Relaxed structures from a DFT study of the etch step *Al + *OH + HF(g) + NH3(g) → *Al-F + H2O(g) + NH3(g) (HF turning OH into H2O, with NH3 as the proton's relay) on hydroxylated α-Al2O3(1-102), with 4.1 terminal OH and 4.1 bridging OH per nm²

They can include metastable forms, forms that only their symmetry keeps from distorting, and reference structures, such as a clean host or a free molecule. Many lattices were held, and may come from another functional. Learned potentials proposed many of the starting structures, and made any amorphous part.

A slab (60 Al, 1 F, 24 H, 1 N and 100 O atoms), relaxed in r2SCAN+rVV10 with the first 65 atoms held:
186
Lattice="10.7983 0 0 0.6738 11.2722 0 0 0 27.5" pbc="T T F"
H 9.309 0.597 6
H 5.128 2.852 6.002
H 0.938 5.106 6
H 7.551 7.364 6.001
H 3.372 9.616 6.002
O 9.184 0.006 6.743
O 5 2.26 6.744
O 0.815 4.515 6.743
O 7.428 6.771 6.744
O 3.245 9.024 6.744
H 6.199 1.309 7.363
H 2.016 3.564 7.362
H 8.631 5.818 7.363
H 4.444 8.073 7.362
H 11.059 10.328 7.363
O 6.59 0.655 8.027
O 2.406 2.909 8.026
O 9.019 5.164 8.027
O 4.834 7.418 8.027
O 0.65 9.673 8.026
O 1.939 0.255 8.116
O 8.552 2.51 8.116
O 4.368 4.764 8.116
O 10.981 7.018 8.116
O 6.796 9.273 8.116
Al 8.48 0.653 8.254
Al 4.296 2.907 8.255
Al 10.91 5.162 8.255
Al 6.725 7.416 8.255
Al 2.541 9.671 8.255
Al 1.013 1.689 8.575
Al 7.627 3.944 8.575
Al 3.443 6.198 8.575
Al 10.056 8.452 8.575
Al 5.872 10.707 8.576
O 10.252 0.896 9.113
O 4.387 1.123 9.067
O 6.068 3.15 9.114
O 0.202 3.378 9.067
O 1.883 5.405 9.114
O 6.816 5.633 9.067
O 8.497 7.659 9.114
O 2.631 7.887 9.067
O 4.312 9.914 9.114
O 9.245 10.141 9.067
Al 2.867 0.288 9.807
Al 9.481 2.543 9.807
Al 5.297 4.797 9.807
Al 1.112 7.052 9.807
Al 7.726 9.306 9.807
Al 6.195 1.466 9.877
Al 2.01 3.721 9.877
Al 8.624 5.976 9.878
Al 4.439 8.23 9.877
Al 11.053 10.484 9.877
O 7.992 1.322 10.22
O 1.82 1.793 10.235
O 3.807 3.576 10.22
O 8.433 4.047 10.235
O 10.421 5.831 10.22
O 4.249 6.301 10.235
O 6.236 8.085 10.22
O 10.862 8.556 10.235
O 2.051 10.34 10.22
O 6.678 10.811 10.236
O 10.096 2.152 11.535
O 5.912 4.41 11.534
O 1.725 6.666 11.535
O 8.334 8.917 11.539
O 4.156 11.172 11.537
O 5.492 1.72 11.556
O 1.307 3.977 11.555
O 7.921 6.232 11.559
O 3.737 8.487 11.557
O 10.349 10.736 11.557
Al 8.586 0.919 11.901
Al 1.106 2.056 11.93
Al 4.405 3.178 11.899
Al 7.722 4.313 11.928
Al 11.013 5.434 11.899
Al 3.536 6.574 11.928
Al 6.837 7.698 11.906
Al 10.139 8.827 11.928
Al 2.648 9.944 11.902
Al 5.97 11.076 11.933
O 7.097 0.09 12.633
O 1.23 0.344 12.614
O 2.913 2.348 12.627
O 7.845 2.599 12.602
O 9.524 4.604 12.628
O 3.661 4.858 12.603
O 5.341 6.862 12.628
O 10.272 7.112 12.608
O 1.154 9.116 12.632
O 6.092 9.367 12.619
Al 3.047 0.634 13.305
Al 6.351 1.767 13.336
Al 9.651 2.884 13.299
Al 2.17 4.026 13.325
Al 5.469 5.147 13.296
Al 8.776 6.285 13.336
Al 1.279 7.404 13.297
Al 4.604 8.536 13.341
Al 7.889 9.657 13.345
Al 11.212 10.78 13.347
O 4.853 0.534 13.704
O 9.451 0.968 13.677
O 0.664 2.799 13.694
O 5.264 3.231 13.67
O 7.276 5.052 13.699
O 1.08 5.486 13.671
O 3.089 7.307 13.697
O 7.695 7.741 13.695
O 9.704 9.558 13.704
O 3.508 9.992 13.677
O 2.319 0.904 14.992
O 6.951 1.383 15.009
O 8.935 3.154 14.98
O 2.762 3.638 15.012
O 4.754 5.412 14.987
O 9.379 5.88 15.021
O 0.552 7.672 14.993
O 5.197 8.143 15.025
O 1.002 10.381 15.047
O 7.215 9.911 15.056
Al 4.561 3.484 15.347
Al 0.38 5.731 15.341
Al 5.495 0.126 15.446
Al 8.732 1.209 15.354
Al 1.282 2.408 15.419
Al 7.879 4.642 15.419
Al 3.719 6.912 15.413
Al 7.017 8.042 15.401
Al 10.265 9.169 15.44
Al 2.81 10.258 15.355
O 4.679 1.815 16.105
O 0.508 4.057 16.116
O 2.189 6.082 16.149
O 7.119 6.31 16.141
O 2.933 8.566 16.103
O 9.557 10.81 16.129
O 10.565 1.582 16.15
O 6.365 3.829 16.157
O 8.807 8.291 16.207
O 4.602 10.591 16.165
Al 3.14 1.011 16.644
Al 9.744 3.245 16.627
Al 5.554 5.515 16.644
Al 1.395 7.755 16.606
Al 8.896 6.52 16.915
Al 8.029 10.052 16.945
Al 6.452 2.05 16.968
Al 2.285 4.295 16.957
Al 4.679 8.804 16.957
Al 11.316 11.089 16.953
O 6.332 0.231 17.108
O 2.204 2.443 17.112
O 8.82 4.672 17.1
O 4.616 6.94 17.113
O 8.36 2.035 17.185
O 4.166 4.298 17.196
O 10.798 6.546 17.205
O 6.549 8.787 17.216
O 11.266 9.177 17.169
O 2.402 11.07 17.202
H 8.805 1.392 17.843
H 0.396 5.862 17.84
H 4.568 3.642 17.86
H 6.857 8.175 17.918
H 2.773 10.418 17.875
O 9.948 0.42 18.495
O 5.768 2.732 18.483
O 1.584 4.944 18.487
O 3.968 9.427 18.482
O 8.308 6.963 18.584
H 10.711 8.735 18.618
F 8.608 9.885 18.564
H 9.959 11.069 18.826
H 8.075 6.154 19.052
H 5.63 2.121 19.21
H 1.414 4.291 19.17
H 3.929 8.846 19.243
H 9.478 7.754 19.28
N 10.352 8.327 19.547
H 11.059 7.747 19.989
H 10.074 9.091 20.152

A slab (60 Al, 1 F, 24 H, 1 N and 100 O atoms), relaxed in r2SCAN+rVV10 with the first 65 atoms held:
186
Lattice="10.7983 0 0 0.6738 11.2722 0 0 0 27.5" pbc="T T F"
H 9.309 0.597 6
H 5.128 2.852 6.002
H 0.938 5.106 6
H 7.551 7.364 6.001
H 3.372 9.616 6.002
O 9.184 0.006 6.743
O 5 2.26 6.744
O 0.815 4.515 6.743
O 7.428 6.771 6.744
O 3.245 9.024 6.744
H 6.199 1.309 7.363
H 2.016 3.564 7.362
H 8.631 5.818 7.363
H 4.444 8.073 7.362
H 11.059 10.328 7.363
O 6.59 0.655 8.027
O 2.406 2.909 8.026
O 9.019 5.164 8.027
O 4.834 7.418 8.027
O 0.65 9.673 8.026
O 1.939 0.255 8.116
O 8.552 2.51 8.116
O 4.368 4.764 8.116
O 10.981 7.018 8.116
O 6.796 9.273 8.116
Al 8.48 0.653 8.254
Al 4.296 2.907 8.255
Al 10.91 5.162 8.255
Al 6.725 7.416 8.255
Al 2.541 9.671 8.255
Al 1.013 1.689 8.575
Al 7.627 3.944 8.575
Al 3.443 6.198 8.575
Al 10.056 8.452 8.575
Al 5.872 10.707 8.576
O 10.252 0.896 9.113
O 4.387 1.123 9.067
O 6.068 3.15 9.114
O 0.202 3.378 9.067
O 1.883 5.405 9.114
O 6.816 5.633 9.067
O 8.497 7.659 9.114
O 2.631 7.887 9.067
O 4.312 9.914 9.114
O 9.245 10.141 9.067
Al 2.867 0.288 9.807
Al 9.481 2.543 9.807
Al 5.297 4.797 9.807
Al 1.112 7.052 9.807
Al 7.726 9.306 9.807
Al 6.195 1.466 9.877
Al 2.01 3.721 9.877
Al 8.624 5.976 9.878
Al 4.439 8.23 9.877
Al 11.053 10.484 9.877
O 7.992 1.322 10.22
O 1.82 1.793 10.235
O 3.807 3.576 10.22
O 8.433 4.047 10.235
O 10.421 5.831 10.22
O 4.249 6.301 10.235
O 6.236 8.085 10.22
O 10.862 8.556 10.235
O 2.051 10.34 10.22
O 6.678 10.811 10.236
O 10.094 2.154 11.536
O 5.912 4.408 11.537
O 1.725 6.663 11.534
O 8.334 8.918 11.539
O 4.159 11.173 11.538
O 5.493 1.719 11.559
O 1.307 3.975 11.556
O 7.919 6.23 11.56
O 3.737 8.487 11.556
O 10.348 10.739 11.556
Al 8.584 0.922 11.901
Al 1.106 2.056 11.929
Al 4.406 3.177 11.899
Al 7.722 4.313 11.928
Al 11.015 5.433 11.899
Al 3.535 6.572 11.927
Al 6.835 7.698 11.906
Al 10.139 8.826 11.929
Al 2.647 9.945 11.901
Al 5.97 11.076 11.934
O 7.097 0.093 12.637
O 1.232 0.346 12.607
O 2.915 2.348 12.628
O 7.842 2.601 12.608
O 9.523 4.604 12.631
O 3.662 4.856 12.605
O 5.34 6.86 12.626
O 10.272 7.109 12.607
O 1.154 9.114 12.624
O 6.091 9.367 12.619
Al 3.049 0.632 13.305
Al 6.352 1.764 13.344
Al 9.65 2.884 13.301
Al 2.171 4.021 13.328
Al 5.466 5.147 13.296
Al 8.777 6.285 13.333
Al 1.278 7.405 13.298
Al 4.6 8.536 13.337
Al 7.892 9.658 13.344
Al 11.21 10.784 13.336
O 4.856 0.538 13.714
O 9.448 0.973 13.677
O 0.663 2.797 13.696
O 5.267 3.229 13.678
O 7.274 5.054 13.704
O 1.083 5.48 13.669
O 3.087 7.304 13.693
O 7.691 7.738 13.69
O 9.705 9.558 13.7
O 3.507 9.993 13.677
O 2.323 0.908 14.99
O 6.952 1.386 15.028
O 8.934 3.157 14.987
O 2.765 3.635 15.018
O 4.75 5.412 14.989
O 9.383 5.878 15.021
O 0.559 7.662 14.99
O 5.189 8.138 15.018
O 1.003 10.396 15.015
O 7.212 9.912 15.05
Al 0.401 5.734 15.342
Al 8.744 1.206 15.362
Al 1.276 2.4 15.422
Al 4.562 3.477 15.352
Al 7.876 4.638 15.418
Al 3.702 6.914 15.413
Al 7.008 8.048 15.387
Al 10.286 9.175 15.441
Al 2.792 10.26 15.35
Al 5.501 0.118 15.459
O 4.692 1.814 16.139
O 0.507 4.054 16.113
O 2.926 8.564 16.103
O 9.549 10.811 16.13
O 10.562 1.576 16.159
O 6.367 3.835 16.168
O 2.187 6.079 16.157
O 7.125 6.316 16.152
O 8.799 8.288 16.177
O 4.602 10.595 16.164
Al 3.135 1.004 16.644
Al 9.745 3.247 16.633
Al 5.551 5.526 16.632
Al 1.37 7.774 16.637
Al 8.932 6.527 16.85
Al 4.656 8.815 16.941
Al 6.477 2.04 16.963
Al 2.275 4.291 16.958
Al 8.054 10.029 16.952
Al 11.306 11.058 16.978
O 6.359 0.214 17.133
O 2.207 2.439 17.115
O 8.821 4.686 17.111
O 4.617 6.946 17.117
O 11.251 9.197 17.113
O 8.371 2.037 17.201
O 4.167 4.304 17.202
O 10.793 6.54 17.193
O 6.52 8.799 17.182
O 2.4 11.066 17.198
H 8.817 1.363 17.853
H 4.552 3.654 17.859
H 0.377 5.879 17.855
H 6.752 8.171 17.884
H 2.788 10.409 17.865
O 9.91 0.44 18.489
O 5.865 2.745 18.518
O 1.578 4.923 18.486
O 3.978 9.444 18.478
O 8.33 7.018 18.553
F 8.604 9.648 18.564
H 8.585 7.904 18.895
H 10.104 11.023 18.966
H 5.685 2.087 19.195
H 1.451 4.287 19.193
H 8.034 6.25 19.22
H 3.8 8.829 19.191
H 7.076 4.289 19.329
N 7.613 4.941 19.915
H 8.489 4.46 20.101
H 7.121 5.018 20.8

A slab (60 Al, 1 F, 24 H, 1 N and 100 O atoms), relaxed in r2SCAN+rVV10 with the first 65 atoms held:
186
Lattice="10.7983 0 0 0.6738 11.2722 0 0 0 27.5" pbc="T T F"
H 9.309 0.597 6
H 5.128 2.852 6.002
H 0.938 5.106 6
H 7.551 7.364 6.001
H 3.372 9.616 6.002
O 9.184 0.006 6.743
O 5 2.26 6.744
O 0.815 4.515 6.743
O 7.428 6.771 6.744
O 3.245 9.024 6.744
H 6.199 1.309 7.363
H 2.016 3.564 7.362
H 8.631 5.818 7.363
H 4.444 8.073 7.362
H 11.059 10.328 7.363
O 6.59 0.655 8.027
O 2.406 2.909 8.026
O 9.019 5.164 8.027
O 4.834 7.418 8.027
O 0.65 9.673 8.026
O 1.939 0.255 8.116
O 8.552 2.51 8.116
O 4.368 4.764 8.116
O 10.981 7.018 8.116
O 6.796 9.273 8.116
Al 8.48 0.653 8.254
Al 4.296 2.907 8.255
Al 10.91 5.162 8.255
Al 6.725 7.416 8.255
Al 2.541 9.671 8.255
Al 1.013 1.689 8.575
Al 7.627 3.944 8.575
Al 3.443 6.198 8.575
Al 10.056 8.452 8.575
Al 5.872 10.707 8.576
O 10.252 0.896 9.113
O 4.387 1.123 9.067
O 6.068 3.15 9.114
O 0.202 3.378 9.067
O 1.883 5.405 9.114
O 6.816 5.633 9.067
O 8.497 7.659 9.114
O 2.631 7.887 9.067
O 4.312 9.914 9.114
O 9.245 10.141 9.067
Al 2.867 0.288 9.807
Al 9.481 2.543 9.807
Al 5.297 4.797 9.807
Al 1.112 7.052 9.807
Al 7.726 9.306 9.807
Al 6.195 1.466 9.877
Al 2.01 3.721 9.877
Al 8.624 5.976 9.878
Al 4.439 8.23 9.877
Al 11.053 10.484 9.877
O 7.992 1.322 10.22
O 1.82 1.793 10.235
O 3.807 3.576 10.22
O 8.433 4.047 10.235
O 10.421 5.831 10.22
O 4.249 6.301 10.235
O 6.236 8.085 10.22
O 10.862 8.556 10.235
O 2.051 10.34 10.22
O 6.678 10.811 10.236
O 10.089 2.161 11.537
O 5.909 4.409 11.541
O 1.726 6.661 11.536
O 8.339 8.913 11.536
O 4.157 11.171 11.533
O 5.494 1.725 11.559
O 1.308 3.978 11.554
O 7.921 6.225 11.561
O 3.737 8.482 11.556
O 10.349 10.744 11.555
Al 8.589 0.936 11.905
Al 1.099 2.064 11.926
Al 4.408 3.184 11.903
Al 7.717 4.314 11.927
Al 11.015 5.432 11.901
Al 3.539 6.567 11.93
Al 6.833 7.684 11.9
Al 10.149 8.821 11.93
Al 2.646 9.941 11.898
Al 5.966 11.079 11.928
O 7.095 0.098 12.626
O 1.231 0.349 12.599
O 2.914 2.351 12.622
O 7.845 2.61 12.623
O 9.523 4.608 12.649
O 3.665 4.858 12.618
O 5.344 6.854 12.634
O 10.268 7.105 12.615
O 1.154 9.107 12.618
O 6.091 9.362 12.606
Al 3.037 0.637 13.294
Al 6.351 1.772 13.342
Al 9.649 2.895 13.34
Al 2.173 4.021 13.332
Al 5.461 5.146 13.334
Al 8.784 6.272 13.349
Al 1.289 7.395 13.299
Al 4.594 8.533 13.332
Al 7.895 9.655 13.298
Al 11.208 10.799 13.322
O 4.844 0.543 13.697
O 9.444 0.983 13.679
O 0.666 2.794 13.688
O 5.269 3.234 13.694
O 7.278 5.051 13.708
O 1.077 5.478 13.67
O 3.098 7.297 13.7
O 7.697 7.729 13.683
O 9.702 9.564 13.687
O 3.508 9.992 13.668
O 2.324 0.897 14.984
O 6.948 1.374 15.02
O 2.767 3.632 15.01
O 0.555 7.657 14.977
O 5.191 8.144 15.013
O 7.171 9.917 14.985
O 1.007 10.378 14.99
O 8.966 3.166 15.059
O 4.795 5.407 15.053
O 9.365 5.861 15.082
Al 6.971 7.987 15.348
Al 2.792 10.252 15.342
Al 5.447 0.147 15.421
Al 8.764 1.26 15.376
Al 1.274 2.396 15.408
Al 4.57 3.516 15.384
Al 7.86 4.612 15.406
Al 0.396 5.721 15.353
Al 3.732 6.894 15.436
Al 10.34 9.19 15.403
O 10.578 1.523 16.133
O 4.686 1.804 16.133
O 0.501 4.047 16.097
O 2.189 6.082 16.144
O 8.807 8.366 16.133
O 2.923 8.574 16.103
O 9.553 10.821 16.117
O 6.389 3.806 16.209
O 7.152 6.319 16.161
O 4.602 10.592 16.16
Al 3.118 1.005 16.646
Al 1.375 7.762 16.625
Al 7.996 10.039 16.624
Al 6.463 2.006 16.948
Al 9.889 3.131 16.875
Al 2.239 4.29 16.949
Al 5.595 5.527 16.858
Al 8.939 6.651 16.872
Al 4.673 8.821 16.957
Al 11.302 11.043 17.001
O 6.365 0.162 17.105
O 2.192 2.433 17.1
O 4.593 6.987 17.113
O 11.239 9.186 17.094
O 8.335 1.995 17.188
O 4.112 4.271 17.199
O 8.808 4.677 17.174
O 10.794 6.532 17.186
O 6.594 8.809 17.188
O 2.397 11.059 17.205
H 0.476 5.855 17.848
H 8.718 1.318 17.854
H 4.416 3.6 17.857
H 6.955 8.18 17.86
H 2.801 10.404 17.865
H 8.325 4.485 17.987
O 9.848 0.323 18.504
O 5.841 2.583 18.542
F 10.355 3.072 18.532
O 1.523 4.968 18.458
O 8.289 7.079 18.503
O 4.007 9.479 18.486
N 6.133 5.333 18.756
H 1.005 4.284 18.908
H 10.312 1.013 18.991
H 6.235 4.336 19.004
H 6.966 5.895 18.987
H 8.919 7.477 19.11
H 5.745 1.884 19.195
H 3.805 8.871 19.2
H 5.355 5.702 19.298

A slab (60 Al, 1 F, 24 H, 1 N and 100 O atoms), relaxed in r2SCAN+rVV10 with the first 65 atoms held:
186
Lattice="10.7983 0 0 0.6738 11.2722 0 0 0 27.5" pbc="T T F"
H 9.309 0.597 6
H 5.128 2.852 6.002
H 0.938 5.106 6
H 7.551 7.364 6.001
H 3.372 9.616 6.002
O 9.184 0.006 6.743
O 5 2.26 6.744
O 0.815 4.515 6.743
O 7.428 6.771 6.744
O 3.245 9.024 6.744
H 6.199 1.309 7.363
H 2.016 3.564 7.362
H 8.631 5.818 7.363
H 4.444 8.073 7.362
H 11.059 10.328 7.363
O 6.59 0.655 8.027
O 2.406 2.909 8.026
O 9.019 5.164 8.027
O 4.834 7.418 8.027
O 0.65 9.673 8.026
O 1.939 0.255 8.116
O 8.552 2.51 8.116
O 4.368 4.764 8.116
O 10.981 7.018 8.116
O 6.796 9.273 8.116
Al 8.48 0.653 8.254
Al 4.296 2.907 8.255
Al 10.91 5.162 8.255
Al 6.725 7.416 8.255
Al 2.541 9.671 8.255
Al 1.013 1.689 8.575
Al 7.627 3.944 8.575
Al 3.443 6.198 8.575
Al 10.056 8.452 8.575
Al 5.872 10.707 8.576
O 10.252 0.896 9.113
O 4.387 1.123 9.067
O 6.068 3.15 9.114
O 0.202 3.378 9.067
O 1.883 5.405 9.114
O 6.816 5.633 9.067
O 8.497 7.659 9.114
O 2.631 7.887 9.067
O 4.312 9.914 9.114
O 9.245 10.141 9.067
Al 2.867 0.288 9.807
Al 9.481 2.543 9.807
Al 5.297 4.797 9.807
Al 1.112 7.052 9.807
Al 7.726 9.306 9.807
Al 6.195 1.466 9.877
Al 2.01 3.721 9.877
Al 8.624 5.976 9.878
Al 4.439 8.23 9.877
Al 11.053 10.484 9.877
O 7.992 1.322 10.22
O 1.82 1.793 10.235
O 3.807 3.576 10.22
O 8.433 4.047 10.235
O 10.421 5.831 10.22
O 4.249 6.301 10.235
O 6.236 8.085 10.22
O 10.862 8.556 10.235
O 2.051 10.34 10.22
O 6.678 10.811 10.236
O 10.093 2.157 11.535
O 5.906 4.41 11.542
O 1.73 6.662 11.537
O 8.34 8.917 11.534
O 4.155 11.173 11.535
O 5.49 1.723 11.56
O 1.308 3.977 11.556
O 7.919 6.228 11.557
O 3.738 8.482 11.558
O 10.35 10.741 11.555
Al 8.584 0.926 11.9
Al 1.105 2.064 11.927
Al 4.407 3.188 11.906
Al 7.712 4.318 11.929
Al 11.017 5.434 11.901
Al 3.542 6.566 11.933
Al 6.829 7.685 11.901
Al 10.15 8.82 11.928
Al 2.65 9.941 11.899
Al 5.964 11.078 11.929
O 7.093 0.096 12.628
O 1.232 0.35 12.604
O 2.912 2.353 12.63
O 7.842 2.604 12.607
O 9.522 4.607 12.629
O 3.664 4.858 12.624
O 5.342 6.854 12.636
O 10.276 7.108 12.607
O 1.158 9.111 12.625
O 6.087 9.363 12.605
Al 3.035 0.638 13.299
Al 6.349 1.775 13.337
Al 9.647 2.894 13.301
Al 2.173 4.023 13.341
Al 5.464 5.147 13.343
Al 8.783 6.277 13.338
Al 1.293 7.396 13.301
Al 4.596 8.53 13.341
Al 7.895 9.65 13.297
Al 11.211 10.791 13.326
O 4.842 0.544 13.701
O 9.447 0.976 13.672
O 0.66 2.799 13.696
O 5.265 3.232 13.693
O 7.275 5.054 13.711
O 1.081 5.48 13.674
O 3.101 7.298 13.708
O 7.693 7.734 13.673
O 9.706 9.562 13.691
O 3.508 9.993 13.674
O 2.314 0.902 14.992
O 6.948 1.374 15.02
O 8.927 3.162 14.989
O 2.763 3.632 15.029
O 9.379 5.894 15.024
O 0.57 7.662 14.985
O 5.197 8.143 15.022
O 7.176 9.92 14.982
O 1.005 10.393 15.009
O 4.789 5.402 15.061
Al 0.379 5.742 15.348
Al 2.796 10.245 15.347
Al 5.445 0.135 15.421
Al 8.758 1.234 15.352
Al 1.266 2.402 15.42
Al 4.58 3.522 15.389
Al 7.859 4.659 15.444
Al 3.74 6.888 15.45
Al 6.99 7.983 15.353
Al 10.327 9.167 15.413
O 4.682 1.803 16.141
O 0.496 4.056 16.113
O 8.804 8.35 16.134
O 2.93 8.572 16.114
O 9.557 10.824 16.12
O 10.553 1.576 16.151
O 6.368 3.792 16.201
O 2.183 6.078 16.164
O 7.135 6.325 16.155
O 4.596 10.594 16.164
Al 3.113 1.007 16.643
Al 9.733 3.262 16.643
Al 1.383 7.765 16.637
Al 7.999 10.024 16.626
Al 6.48 2.011 16.908
Al 5.611 5.519 16.895
Al 8.907 6.552 16.935
Al 2.244 4.293 16.954
Al 4.688 8.812 16.967
Al 11.302 11.045 16.981
O 6.379 0.164 17.092
O 2.182 2.433 17.123
O 8.813 4.693 17.113
O 4.597 6.978 17.129
O 11.245 9.189 17.101
O 8.353 2.033 17.184
O 4.118 4.272 17.222
O 10.786 6.552 17.201
O 6.596 8.818 17.193
O 2.392 11.066 17.218
H 8.749 1.388 17.868
H 4.41 3.605 17.88
H 0.384 5.886 17.86
H 7.003 8.2 17.863
H 2.802 10.402 17.868
O 9.814 0.342 18.468
O 1.558 4.942 18.482
O 8.265 7.203 18.502
O 4.009 9.486 18.487
O 5.852 2.422 18.581
N 6.298 5.335 18.732
H 6.935 4.551 18.879
H 5.534 1.6 18.973
H 6.884 6.155 18.955
H 8.899 7.615 19.094
H 1.351 4.331 19.191
H 3.84 8.879 19.21
H 10.255 0.543 19.293
H 5.561 5.257 19.426
H 6.997 2.736 19.468
F 7.772 3.046 19.993

A slab (60 Al, 1 F, 24 H, 1 N and 100 O atoms), relaxed in r2SCAN+rVV10 with the first 65 atoms held:
186
Lattice="10.7983 0 0 0.6738 11.2722 0 0 0 27.5" pbc="T T F"
H 9.309 0.597 6
H 5.128 2.852 6.002
H 0.938 5.106 6
H 7.551 7.364 6.001
H 3.372 9.616 6.002
O 9.184 0.006 6.743
O 5 2.26 6.744
O 0.815 4.515 6.743
O 7.428 6.771 6.744
O 3.245 9.024 6.744
H 6.199 1.309 7.363
H 2.016 3.564 7.362
H 8.631 5.818 7.363
H 4.444 8.073 7.362
H 11.059 10.328 7.363
O 6.59 0.655 8.027
O 2.406 2.909 8.026
O 9.019 5.164 8.027
O 4.834 7.418 8.027
O 0.65 9.673 8.026
O 1.939 0.255 8.116
O 8.552 2.51 8.116
O 4.368 4.764 8.116
O 10.981 7.018 8.116
O 6.796 9.273 8.116
Al 8.48 0.653 8.254
Al 4.296 2.907 8.255
Al 10.91 5.162 8.255
Al 6.725 7.416 8.255
Al 2.541 9.671 8.255
Al 1.013 1.689 8.575
Al 7.627 3.944 8.575
Al 3.443 6.198 8.575
Al 10.056 8.452 8.575
Al 5.872 10.707 8.576
O 10.252 0.896 9.113
O 4.387 1.123 9.067
O 6.068 3.15 9.114
O 0.202 3.378 9.067
O 1.883 5.405 9.114
O 6.816 5.633 9.067
O 8.497 7.659 9.114
O 2.631 7.887 9.067
O 4.312 9.914 9.114
O 9.245 10.141 9.067
Al 2.867 0.288 9.807
Al 9.481 2.543 9.807
Al 5.297 4.797 9.807
Al 1.112 7.052 9.807
Al 7.726 9.306 9.807
Al 6.195 1.466 9.877
Al 2.01 3.721 9.877
Al 8.624 5.976 9.878
Al 4.439 8.23 9.877
Al 11.053 10.484 9.877
O 7.992 1.322 10.22
O 1.82 1.793 10.235
O 3.807 3.576 10.22
O 8.433 4.047 10.235
O 10.421 5.831 10.22
O 4.249 6.301 10.235
O 6.236 8.085 10.22
O 10.862 8.556 10.235
O 2.051 10.34 10.22
O 6.678 10.811 10.236
O 10.093 2.156 11.535
O 5.908 4.41 11.541
O 1.729 6.664 11.536
O 8.339 8.915 11.536
O 4.155 11.172 11.535
O 5.491 1.723 11.559
O 1.308 3.977 11.556
O 7.92 6.228 11.559
O 3.738 8.483 11.557
O 10.348 10.739 11.556
Al 8.584 0.925 11.901
Al 1.105 2.064 11.927
Al 4.408 3.187 11.906
Al 7.713 4.316 11.929
Al 11.017 5.434 11.901
Al 3.541 6.566 11.932
Al 6.83 7.685 11.9
Al 10.149 8.82 11.928
Al 2.649 9.942 11.899
Al 5.964 11.078 11.929
O 7.093 0.093 12.628
O 1.23 0.349 12.605
O 2.911 2.352 12.626
O 7.842 2.603 12.608
O 9.523 4.606 12.632
O 3.665 4.858 12.621
O 5.343 6.855 12.636
O 10.275 7.109 12.606
O 1.156 9.113 12.625
O 6.089 9.363 12.607
Al 3.037 0.639 13.299
Al 6.349 1.774 13.338
Al 9.647 2.891 13.303
Al 2.173 4.023 13.339
Al 5.465 5.147 13.34
Al 8.784 6.275 13.339
Al 1.292 7.399 13.3
Al 4.595 8.531 13.338
Al 7.894 9.65 13.301
Al 11.21 10.79 13.327
O 4.844 0.542 13.698
O 9.446 0.974 13.673
O 0.659 2.797 13.695
O 5.265 3.232 13.69
O 7.277 5.054 13.713
O 1.081 5.481 13.672
O 3.101 7.3 13.703
O 7.696 7.734 13.681
O 9.703 9.56 13.697
O 3.508 9.994 13.673
O 2.317 0.902 14.99
O 6.947 1.366 15.019
O 8.926 3.155 14.992
O 2.763 3.629 15.02
O 9.384 5.899 15.026
O 0.571 7.673 14.982
O 5.196 8.145 15.02
O 7.173 9.913 14.993
O 1.003 10.396 15.014
O 4.792 5.406 15.054
Al 0.394 5.74 15.35
Al 2.799 10.254 15.347
Al 5.449 0.149 15.424
Al 8.75 1.233 15.352
Al 1.27 2.403 15.421
Al 4.576 3.519 15.387
Al 7.851 4.643 15.444
Al 3.738 6.886 15.441
Al 6.984 7.978 15.353
Al 10.327 9.172 15.419
O 4.683 1.798 16.128
O 0.498 4.05 16.112
O 2.193 6.077 16.147
O 2.926 8.575 16.106
O 9.554 10.82 16.115
O 10.548 1.571 16.155
O 6.362 3.794 16.192
O 7.137 6.328 16.165
O 8.802 8.349 16.174
O 4.605 10.593 16.162
Al 3.119 1.01 16.648
Al 9.738 3.256 16.65
Al 1.384 7.765 16.633
Al 7.997 10.032 16.625
Al 5.601 5.518 16.882
Al 8.937 6.527 16.894
Al 6.459 2.023 16.956
Al 2.247 4.289 16.964
Al 4.667 8.817 16.954
Al 11.318 11.057 16.971
O 6.385 0.169 17.108
O 2.18 2.432 17.116
O 8.806 4.683 17.099
O 4.596 6.983 17.122
O 11.244 9.194 17.117
O 8.349 2.033 17.198
O 4.114 4.267 17.212
O 10.809 6.54 17.171
O 6.583 8.817 17.208
O 2.405 11.059 17.198
H 0.442 5.881 17.847
H 8.731 1.391 17.876
H 4.427 3.592 17.866
H 6.892 8.165 17.868
H 2.808 10.402 17.86
O 9.928 0.428 18.475
O 5.787 2.56 18.537
O 1.555 4.993 18.461
O 3.997 9.476 18.484
O 8.464 7.042 18.587
N 6.192 5.287 18.749
H 6.334 4.284 18.941
H 9.01 7.768 18.908
H 7.041 5.803 18.983
H 5.673 1.863 19.187
H 1.203 4.461 19.178
H 3.802 8.859 19.192
H 10.667 11.247 19.315
H 5.451 5.614 19.364
H 9.167 5.902 19.468
F 9.646 5.264 20.01
